Computed values

Task: estimate the DFT-PBEsol result for Ba2CdN2 (I4/mmm) (+1% uniaxial strain along [110], other dimensions held) (remark: doubtful).
Answer: hole conductivity effective mass (directional harmonic mean) 0.665 m_e

Task: estimate the rSCAN result for elpasolite YNaCs2Br6 (Fm-3m) (biaxial ε∥ = +0.8%, (001) plane) (remark: doubtful).
Answer: hole conductivity effective mass (directional harmonic mean) 1.421 m_e

Task: estimate the r2SCAN+D3(BJ) result for C2N2S3 (Pnma) (under an applied pressure of 4 GPa).
Answer: hole conductivity effective mass (directional harmonic mean) 1.911 m_e

Task: estimate the DFT (r2SCAN) result for SO2 (Aea2).
Answer: hole conductivity effective mass (directional harmonic mean) 2.146 m_e

Q: What does vdW-DF-cx give for SnTl2F2Cl4 (C2/m) (biaxial ε∥ = -1%, (001) plane)?
A: The hole conductivity effective mass (directional harmonic mean) is 0.771 m_e.

Task: estimate the DFT-PBEsol result for Na3TeF (Pm-3m).
Answer: hole conductivity effective mass (directional harmonic mean) 0.779 m_e

Q: What does r2SCAN+D4 give for AgAl3As2Se2 (P-4m2)?
A: The hole conductivity effective mass (directional harmonic mean) is 0.420 m_e.

Task: estimate the r2SCAN+D3(BJ) result for Ga3InTe2Se2 (Cm).
Answer: hole conductivity effective mass (directional harmonic mean) 0.250 m_e

Task: estimate the DFT (LDA) result for Mg2SeS (P-4m2) (remark: doubtful).
Answer: hole conductivity effective mass (directional harmonic mean) 0.604 m_e

Task: estimate the DFT (r2SCAN) result for BaSrZr2O6 (Imm2) (+2% uniaxial strain along [100], other dimensions held) (remark: doubtful).
Answer: hole conductivity effective mass (directional harmonic mean) 2.398 m_e

Q: What does DFT-PBEsol give for LuY2Mg3N3O3 (C2/m) (in the Mg3LuSc2N3O3 lattice) (remark: doubtful)?
A: The hole conductivity effective mass (directional harmonic mean) is 0.209 m_e.

Q: What does DFT-PBEsol give for V2AgScO7 (C2)?
A: The hole conductivity effective mass (directional harmonic mean) is 2.282 m_e.

Q: What does DFT (r2SCAN) give for Li3SO4F (P-43m) (remark: doubtful)?
A: The hole conductivity effective mass (directional harmonic mean) is 4.392 m_e.

Q: What does DFT-PBEsol give for Sc2Sr3O6 (I4/mmm) (+4.5% shear, axes [100] and [001])?
A: The hole conductivity effective mass (directional harmonic mean) is 1.259 m_e, the E(ε) − E(0) is 4.471 meV/atom and the shear stress component is 2.154 GPa.

Task: estimate the DFT-PBEsol result for SnMg2Ge2O8 (C2/m).
Answer: hole conductivity effective mass (directional harmonic mean) 2.844 m_e

Task: estimate the r2SCAN+rVV10 result for CaOF (C2/m) (remark: doubtful).
Answer: hole conductivity effective mass (directional harmonic mean) 7.682 m_e